compound  system  theory  remark  result
α-cristobalite SiO2(101) with a single-silanol density of 4.9 nm⁻²  reaction O-H* + ScCp3 → O-Sc(C5H5)2* + CpH (first ligand exchange), computational cell spanning 1.63 nm^2  r²SCAN+rVV10  -  outward dipole moment change Δμ per cell after the reaction step, relative to the surface before it, excluding any gas-phase product 0.29 e Å
Br-covered Ge(111) with one adatom bound to each topmost Ge  etch step (*Ge)3GeBr + H(g) → (*Ge)2GeHBr + *Ge• (H• breaking the Ge-Ge back bond), lateral cell size: 1.25 nm²  r²SCAN+rVV10  the saddle may be that of another motion  out-of-plane dipole change per cell at the transition state (relative to the surface before reaction, positive outwards) -0.01 e Å; Hirshfeld (stockholder) charge of the reacting hydrogen atom in the activated complex -0.07 e
2×1-reconstructed silicon (100) surface with each dimer capped by one NH2 and one H, every NH2 at the same end along the row  reaction N-H* + AlCl3 → N-AlCl2* + HCl (first ligand exchange), computational cell spanning 1.18 nm^2  r²SCAN+rVV10  -  outward dipole moment change Δμ per cell after the reaction step, relative to the surface before it, excluding any gas-phase product -0.61 e Å
(2×1)-reconstructed Si0.5Ge0.5(100) surface with each dimer atom terminated by one hydrogen atom  etch step (*Ge)(*Si)(*SiH)Ge(OH) + H2O(g) + H2O(g) → (*Si)(*SiH)Ge(OH)2 + *GeH + H2O(g) (H2O breaking the Ge-Ge back bond, with a second H2O as the proton's relay), reacting Ge with initial Ge–O 1.81 Å, Ge–Si 2.40 and 2.47 Å and Ge–Ge 2.45 Å, 2.45 Å bond cleaved, 1.22 nm² supercell  r²SCAN+rVV10  one random arrangement of the alloy  out-of-plane dipole change per cell at the transition state (relative to the surface before reaction, positive outwards) 0.13 e Å; change in outward dipole moment per cell after the reaction step and removal of any gaseous product, relative to the surface before the step -0.07 e Å
AlN(0001) with a mixed 3:1 OH:H2O termination covering all outermost Al atoms  etch step *Al + *OH + HI(g) → *Al-I + H2O(g) (HI turning OH into H2O), lateral cell size: 1.00 nm²  r²SCAN+rVV10  other bonds change too; the polar slab has an unscreened field; the surface is metastable, as it has a lower form  change in outward dipole moment per cell after the reaction step and removal of any gaseous product, relative to the surface before the step -0.14 e Å
hydroxylated w-ZnO(0001) with 5.6 bridging OH nm⁻²  reaction O-H* + O-ZnCl* → (O)2Zn* + HCl (later ligand exchange; following O-H* + ZnCl2 → O-ZnCl* + HCl; the grafted Zn is bonded to one O and one OH of the surface), computational cell spanning 1.08 nm^2  r²SCAN+rVV10  the polar slab has an unscreened field  outward dipole moment change Δμ per cell after the reaction step, relative to the surface before it, excluding any gas-phase product -0.11 e Å
hydroxylated monoclinic HfO2(-111), with 2.3 terminal OH and 2.3 bridging OH per nm²  reaction O-TaCl4* + H2O → O-TaCl3(OH)* + HCl (co-reactant's ligand exchange; following O-H* + TaCl5 → O-TaCl4* + HCl; the grafted Ta is bonded to two O of the surface), 1.31 nm² cell  r²SCAN+rVV10  the reference surface relaxed to a lower form; the surface rearranged as it relaxed  outward dipole moment change Δμ per cell after the reaction step, relative to the surface before it, excluding any gas-phase product 0.12 e Å
clean (111) face of In2O3 in the bixbyite structure  etch step SOCl2(g) → Cl (on 2 In) + SOCl (on 1 In and 1 O), with the surface's In-O parted (SOCl2 breaking its S-Cl bond), lateral cell size: 1.78 nm²  r²SCAN+rVV10  -  change in outward dipole moment per cell from the initial surface to the adsorbed products -0.25 e Å
hydrogen-terminated 4H-SiC(000-1) with one C-H bond per top-layer C atom  etch step (*Si)2CH2 + H(g) → (*Si)CH3 + *Si• (H• breaking the C-Si back bond, from the C side; once the site has reacted with 1 H2), lateral cell size: 0.98 nm²  r²SCAN+rVV10  on the hexagonally stacked one of this polytype's two terraces  change in outward dipole moment per cell from the initial surface to the adsorbed products -0.05 e Å